Simulation summary

r²SCAN run on cubic copper germanide (Cu3Ge) in Pm-3m, No. 221 finished: net magnetic moment = 0.00 μB/atom
r²SCAN run on hexagonal Pr2Mn3Cu9Sb7 in P-6, No. 174 (remark: 4f moments left out; the magnetic order is undecided) finished: net magnetic moment = 0.23 μB/atom
r²SCAN run on hexagonal Ti4AlC3 in P63/mmc, No. 194 finished: net magnetic moment = 0.00 μB/atom
r²SCAN run on monoclinic SnGe2O6 in C2/c, No. 15 finished: net magnetic moment = 0.00 μB/atom